Relaxed structures from a DFT study of Ga on As's site near the interface of Al2O3 on In0.5Ga0.5As(110)

They can include metastable forms and reference structures, such as a clean host or a free molecule. Learned potentials proposed many of the starting structures, and made any amorphous part.

A periodic cell (Al120As107Ga61H8In48O180), relaxed in HSE06:
524
Lattice="11.849 12.4576 0 -11.849 12.4576 0 0.4713 -0.3127 30.4117" pbc="T T T"
As 1.629 4.098 0.14
As 1.602 8.196 0.193
As -4.503 8.251 0.167
As 7.346 8.251 0.167
As 1.611 16.554 0.151
As 1.602 20.656 0.187
As -10.244 12.398 0.319
As 1.595 12.396 0.323
As -4.025 16.602 0.444
As 7.815 16.595 0.437
Ga 3.074 6.157 0.487
Ga 3.064 18.608 0.483
Ga -2.774 14.366 0.642
Ga 9.073 14.36 0.628
Ga -2.959 6.454 0.662
Ga -2.923 10.025 0.713
Ga 8.924 10.028 0.707
Ga -2.952 18.917 0.66
Ga -9.138 10.259 0.831
Ga 2.703 10.262 0.839
As -4.105 12.276 0.822
As 7.738 12.275 0.814
Ga -9.119 14.514 0.862
Ga 2.71 14.514 0.878
H -3.291 12.29 2.102
H 8.548 12.292 2.096
In 0.201 4.091 2.347
In 0.252 8.18 2.44
In 0.198 16.551 2.361
In 0.255 20.645 2.437
In -5.808 8.168 2.451
In 6.044 8.168 2.453
In 0.137 12.313 2.503
In -5.751 16.579 2.484
In 6.089 16.577 2.478
In 0.137 24.77 2.497
As -1.376 1.992 2.619
As 4.423 6.121 2.573
As -1.426 6.161 2.557
As -7.459 10.211 2.613
As -1.425 10.198 2.638
As 4.387 10.207 2.615
As -7.404 14.526 2.604
As -1.375 14.45 2.636
As 4.436 14.526 2.609
As -1.423 18.626 2.559
As 4.418 18.58 2.567
As -1.428 22.658 2.635
In -6.022 12.349 2.678
In 5.818 12.348 2.668
As 1.668 4.047 4.559
Ga -2.848 6.112 4.621
Ga 3.102 6.08 4.65
As 1.712 8.146 4.614
As -4.253 8.168 4.578
As 7.594 8.171 4.582
Ga -2.887 10.238 4.647
Ga 8.958 10.241 4.645
As -10.151 12.326 4.618
As 1.697 12.325 4.622
As 7.564 12.328 4.644
Ga -2.877 14.404 4.642
Ga 8.968 14.402 4.62
As -4.216 16.493 4.606
As 1.666 16.509 4.571
As 7.626 16.489 4.597
Ga 3.1 18.543 4.644
Ga -2.846 18.576 4.622
As 1.715 20.612 4.612
Ga -8.801 10.238 4.7
Ga 3.041 10.232 4.699
As -4.277 12.328 4.656
Ga -8.808 14.437 4.672
Ga 3.034 14.438 4.678
In 0.078 4 6.645
As -1.512 1.916 6.679
As -1.516 6.072 6.702
As 4.428 6.062 6.724
In -5.827 8.144 6.682
In 0.074 8.145 6.655
In 6.016 8.14 6.686
As -7.413 10.229 6.738
As -1.511 10.233 6.695
As 4.424 10.221 6.737
In 0.086 12.308 6.688
In 5.996 12.312 6.742
As -7.435 14.391 6.732
As -1.512 14.379 6.709
As 4.405 14.393 6.738
In -5.819 16.456 6.692
In 0.074 16.464 6.655
In 6.021 16.457 6.681
As -1.513 18.541 6.704
As 4.427 18.528 6.715
In 0.076 20.615 6.651
As -1.518 22.695 6.696
In 0.09 24.763 6.689
In -5.835 12.318 6.762
As 1.651 8.114 8.74
Ga 8.964 14.349 8.743
As 1.658 20.597 8.736
As 1.64 3.972 8.753
Ga -2.882 6.045 8.781
Ga 3.024 6.038 8.764
As -4.238 8.129 8.766
As 7.596 8.129 8.777
Ga -8.812 10.208 8.785
Ga -2.876 10.21 8.761
Ga 3.016 10.187 8.778
Ga 8.958 10.21 8.759
As -10.189 12.28 8.785
As -4.24 12.289 8.826
As 1.658 12.277 8.779
As 7.586 12.284 8.805
Ga -8.83 14.366 8.79
Ga -2.87 14.359 8.794
Ga 3.002 14.37 8.794
As -4.239 16.431 8.78
As 1.638 16.444 8.762
As 7.6 16.424 8.767
Ga -2.882 18.514 8.781
Ga 3.018 18.515 8.75
As -1.531 1.863 10.806
As 4.4 6.014 10.816
In -5.843 8.108 10.84
In 0.067 8.094 10.826
As -7.421 10.189 10.832
As -1.52 10.18 10.819
As 4.389 10.157 10.829
In 5.93 12.261 10.841
In -5.858 16.398 10.843
In 5.97 16.399 10.822
As 4.413 18.496 10.785
In 0.07 20.586 10.818
As -1.551 22.652 10.829
In 0.078 3.936 10.869
As -1.528 6.011 10.861
In 5.989 8.087 10.857
In -5.859 12.285 10.894
In 0.077 12.261 10.872
As -7.464 14.339 10.856
As -1.524 14.339 10.879
As 4.36 14.343 10.868
In 0.065 16.418 10.868
As -1.524 18.501 10.86
In 0.082 24.707 10.887
Ga -2.959 10.193 12.829
Ga 8.835 10.201 12.832
Ga 8.871 14.265 12.808
Ga 3.06 18.491 12.836
As 1.668 3.909 12.943
Ga -2.955 5.983 12.902
Ga 3.05 5.971 12.882
As -4.286 8.074 12.942
As 1.67 8.052 12.883
Ga 3.049 10.119 12.907
Ga -8.723 10.17 12.93
As 1.7 12.212 12.941
Ga -2.917 14.318 12.948
As 1.698 16.42 12.927
As 7.522 16.371 12.926
Ga -2.954 18.452 12.895
As 1.704 20.571 12.859
As 7.531 8.072 12.974
As -10.131 12.219 12.95
As 7.439 12.245 12.957
As -4.301 12.255 12.986
Ga -8.776 14.31 12.969
Ga 3.028 14.321 12.975
As -4.311 16.39 12.951
As -1.43 1.83 14.733
In -0.059 8.04 14.845
As -1.592 10.127 14.834
In -0.055 20.551 14.785
As -1.586 22.635 14.8
As -1.538 5.894 14.924
In -0.004 12.179 14.922
As -1.411 14.341 14.936
As -1.548 18.431 14.925
As 4.244 5.971 15.038
As 4.38 10.083 15.005
As -7.352 10.165 15.018
In 11.923 12.177 14.992
As -7.33 14.235 15.024
In -5.921 16.403 15.046
In 0.13 16.422 15.015
In 5.915 16.411 15.017
As 4.31 18.488 14.962
In 0.173 3.882 15.134
In -5.852 8.041 15.058
In 5.939 7.979 15.092
As 4.369 14.324 15.112
In 5.965 12.195 15.183
In -5.623 12.247 15.288
Ga 8.839 13.996 16.485
Ga -9.095 9.843 16.742
Ga 2.513 18.73 16.674
Ga 2.42 6.135 16.847
Ga 2.69 9.852 16.794
Ga -2.879 10.191 16.929
Ga 8.957 10.193 16.857
As -4.01 16.241 16.911
As 7.826 16.243 16.916
Ga -2.823 5.985 17.02
As -10.05 12.12 16.986
As 1.646 12.161 16.982
Ga -8.842 14.264 16.972
Ga 2.771 14.357 17.02
Ga -2.892 18.422 17
As 1.024 8.109 17.132
As 1.038 20.594 17.064
As -4.277 7.997 17.206
As 7.583 8.027 17.195
Ga -2.397 14.225 17.197
Ga 1.596 3.766 17.305
As 7.542 12.191 17.309
As 1.419 16.549 17.313
As -4.044 12.338 17.414
H -8.323 9.391 18.162
H 3.475 9.484 18.239
H 7.046 16.028 18.189
H -4.78 16.266 18.207
O 3.528 19.09 18.25
O 3.625 6.702 18.251
O -1.478 9.953 18.309
O -1.501 22.693 18.275
O -1.213 15.201 18.43
O 0.267 3.379 18.771
O -1.923 17.993 18.802
O -1.893 5.553 18.925
O 3.39 13.923 18.906
O 10.692 13.276 18.997
O -8.244 13.821 19.009
Al -0.638 16.796 18.984
O -1.372 12.873 19.075
O 4.97 16.575 19.135
Al -0.808 11.307 19.213
Al 11.024 11.612 19.202
O -6.772 16.582 19.162
Al -9.609 12.61 19.348
Al 2.113 12.598 19.324
Al 3.848 20.466 19.345
Al 3.917 5.395 19.36
Al 3.915 8.023 19.385
Al 3.8 17.83 19.415
Al -0.466 4.741 19.522
Al -4.79 8.489 19.647
Al 7.126 8.53 19.641
O -6.58 9.095 19.593
O 5.306 9.139 19.594
O -3.767 9.909 19.695
O 8.11 9.977 19.688
Al -2.027 21.721 19.692
Al -2.087 9.122 19.768
O 0.835 11.167 19.799
O -2.966 20.236 19.843
O 0.804 23.732 19.792
Al -0.368 2.04 19.949
O -3.075 7.696 19.906
Al -0.721 14.244 19.939
Al -7.759 15.208 19.981
Al 3.999 15.193 19.981
O -5.545 11.611 20.113
O 6.331 11.662 20.115
O 2.865 4.206 20.192
O -8.585 11.236 20.21
O 3.272 11.286 20.227
O 2.782 16.607 20.224
Al -2.805 18.589 20.223
Al -2.9 6.067 20.303
O 2.332 8.375 20.342
O 1.093 13.833 20.26
O 2.295 20.878 20.286
O 1.303 1.37 20.357
O 4.621 6.664 20.415
Al -6.928 10.626 20.403
Al 4.947 10.675 20.395
O 5.931 14.817 20.445
Al 6.201 16.535 20.414
Al -5.537 16.559 20.44
O 4.532 19.115 20.411
O -4.53 5.421 20.529
O 0.718 5.736 20.5
O -5.826 14.842 20.504
O -4.448 17.943 20.508
O 0.747 18.262 20.453
Al 1.891 22.597 20.514
Al 1.968 10.112 20.56
O -0.504 21.142 20.646
O -0.546 8.533 20.723
O -0.914 16.091 20.678
O -1.141 3.643 20.782
O -1.741 10.733 20.784
O 10.108 10.907 20.757
Al -3.73 11.239 20.772
Al 8.156 11.276 20.807
Al -5.523 13.187 20.786
Al 6.362 13.215 20.834
Al 0.821 19.942 20.889
Al 0.853 7.468 20.958
O -3.789 13.021 21.136
O 8.106 13.072 21.117
O -5.116 7.988 21.424
O 6.809 8.034 21.419
Al 1.81 4.652 21.518
Al 1.662 17.152 21.48
Al -5.985 6.42 21.568
Al 5.958 6.449 21.57
O -1.042 1.283 21.709
O -1.181 13.705 21.694
O 3.533 14.639 21.666
O -8.216 14.774 21.719
Al 1.836 14.301 21.78
O -1.975 18.466 21.841
Al 1.982 1.84 21.872
O -2.027 5.984 21.911
O -6.344 17.098 21.924
O 5.37 17.066 21.883
Al -0.623 9.98 21.994
Al -0.62 22.519 21.955
O 5.027 10.234 22.146
O -6.63 12.917 22.084
O 5.241 12.918 22.101
O 1.24 9.963 22.17
O -6.83 10.223 22.162
Al -2.833 13.93 22.243
Al 9.135 13.93 22.204
Al -1.602 16.724 22.197
O 1.242 22.492 22.158
Al -1.709 4.253 22.337
O -4.058 10.522 22.413
O 7.799 10.581 22.431
O 1.179 3.268 22.497
O 1.129 15.721 22.499
Al -5.35 9.287 22.584
Al 6.525 9.326 22.584
O -3.078 15.671 22.603
O 2.703 5.506 22.742
O 0.617 7.109 22.747
O 8.73 15.624 22.669
O 2.609 17.953 22.737
O 0.591 19.651 22.718
Al -1.179 7.202 23.021
O -10.338 13.021 23.017
O 1.411 13.02 22.961
Al -6.967 14.499 23.016
Al 4.796 14.47 23.008
Al -1.194 19.701 22.984
Al -0.284 0.489 23.068
O 5.211 6.714 23.145
Al -0.386 12.931 23.062
O -1.381 8.924 23.216
O 5.161 19.126 23.152
O -1.401 21.434 23.154
O -0.769 11.283 23.304
O 11.098 11.322 23.305
Al -7.058 11.657 23.268
Al 4.768 11.653 23.266
Al 4.302 17.554 23.341
Al 4.42 5.114 23.366
O -0.69 4.421 23.749
Al 1.989 9.706 23.747
O -2.874 12.944 23.718
O 8.988 12.98 23.711
O -0.707 16.91 23.698
Al 1.993 22.195 23.723
Al 2.02 6.664 23.95
O 2.917 8.232 23.868
O -5.343 14.479 23.883
O 6.418 14.458 23.921
Al 1.965 19.159 23.91
O 2.909 20.71 23.859
Al -3.859 11.437 23.956
Al 7.978 11.496 23.995
O 4.271 15.93 24.036
Al -4.217 15.83 24.111
Al 7.587 15.76 24.149
O -7.496 15.953 24.071
O -5.676 8.76 24.21
O 6.184 8.797 24.208
O 3.229 10.933 24.15
O -8.614 10.972 24.161
O -5.555 11.747 24.201
O 6.262 11.739 24.206
O 4.07 13.238 24.168
O -7.691 13.264 24.198
Al 0.519 3.054 24.314
Al 0.469 15.518 24.279
O -0.596 1.615 24.388
Al 4.567 7.732 24.411
O -0.656 14.077 24.367
Al 4.539 20.161 24.417
Al -9.429 13.084 24.542
Al 2.33 13.093 24.491
O -1.681 6.747 24.639
Al -1.103 10.092 24.615
O -1.703 19.247 24.604
Al -1.103 22.569 24.588
O 6.936 17.23 24.669
O -4.918 17.265 24.667
O 3.668 6.087 24.927
O 0.721 9.74 24.935
O 3.615 18.539 24.917
O 0.725 22.215 24.918
O 2.127 2.314 24.96
O -2.951 10.336 24.968
O 8.896 10.355 24.959
O 2.061 14.764 24.956
Al -2.327 13.796 25.23
Al 9.583 13.809 25.213
Al -0.599 17.861 25.238
Al -0.568 5.382 25.286
Al -5.818 13.185 25.279
Al 5.994 13.165 25.293
O 0.956 6.438 25.414
O -3.004 15.437 25.351
O 8.842 15.414 25.368
O 0.92 18.917 25.386
Al -8.097 15.326 25.595
Al 3.698 15.304 25.574
O 0.248 16.363 25.838
O 0.298 3.891 25.875
Al -5.271 8.529 25.924
Al 6.585 8.559 25.92
O 7.721 12.947 25.946
Al -8.495 11.071 26
Al 3.335 11.095 25.981
O 2.063 12.321 26.043
O -4.103 12.986 25.959
O -4.296 7.035 26.082
O -7.007 8.216 26.139
O 4.851 8.241 26.134
O -9.737 12.326 26.086
O -4.298 19.518 26.076
Al -2.549 19.549 26.14
Al -2.547 7.059 26.165
O -6.888 11.51 26.322
O 4.942 11.532 26.32
O 5 14.305 26.346
Al -4.97 17.822 26.302
Al 6.866 17.797 26.295
O -1.054 10.35 26.39
O -6.797 14.316 26.36
O -1.051 22.822 26.37
Al 3.797 18.119 26.646
Al 3.823 5.677 26.663
O 3.001 16.499 26.735
O -1.633 18.161 26.737
O 3.035 4.052 26.759
O -1.617 5.68 26.769
O 2.544 9.775 26.838
Al 0.675 9.991 26.786
Al -2.841 10.134 26.791
Al 9.012 10.154 26.778
O 2.542 22.215 26.837
Al 0.673 22.452 26.77
O -4.685 9.848 26.933
O 7.162 9.876 26.93
O -1.746 13.921 26.878
O 10.119 13.914 26.876
O 5.411 5.503 27.105
O 5.388 17.938 27.078
Al 1.199 19.324 27.136
Al 1.216 6.864 27.166
Al 9.006 15.542 27.166
Al -2.847 15.553 27.154
Al 1.325 16.174 27.231
Al 1.367 3.713 27.284
O -2.375 8.402 27.284
O -2.379 20.88 27.273
O 2.932 7.026 27.443
O 2.915 19.47 27.436
Al 3.764 8.63 27.517
O -4.095 16.809 27.489
O 7.748 16.796 27.49
Al 3.758 21.068 27.523
O 0.327 8.319 27.593
O 0.319 20.781 27.578
Al -6.061 10.771 27.698
Al 5.777 10.784 27.693
Al -3.9 12.843 27.721
Al 7.932 12.833 27.708
O 0.976 2.012 27.828
Al 1.767 12.828 27.82
O 0.951 14.48 27.805
Al -10.053 12.815 27.864
O 0.758 17.774 27.937
O 0.774 5.316 27.968
O -2.754 11.509 27.974
O 0.512 11.506 27.96
O 9.097 11.515 27.972
O 0.518 23.96 27.959
Al -6.855 13.709 28.101
Al 4.961 13.707 28.09
Al -0.733 1.891 28.241
Al -0.752 14.36 28.243
O -1.421 3.54 28.318
O -5.532 12.373 28.302
O 6.298 12.382 28.299
O 3.394 13.047 28.276
O -8.421 13.059 28.304
O -3.784 14.49 28.269
O 8.061 14.475 28.263
O -1.429 16.013 28.303
Al -0.978 17.715 28.325
Al -0.962 5.241 28.357
O -7.085 9.621 28.484
O 4.765 9.632 28.487
Al -1.164 8.282 28.623
Al -1.168 20.748 28.61
Al -1.111 11.515 28.786
Al 10.741 11.515 28.78
Al -4.872 15.816 28.857
Al 6.967 15.8 28.851
O -6.388 15.071 29.034
O 5.445 15.065 29.018
O -1.334 19.099 29.333
O -1.325 6.634 29.351
O -1.263 9.843 29.485
O -1.145 13.206 29.496
O 10.71 13.201 29.497
O -1.265 22.303 29.481
H 4.613 5.859 29.743
H 4.601 18.306 29.737
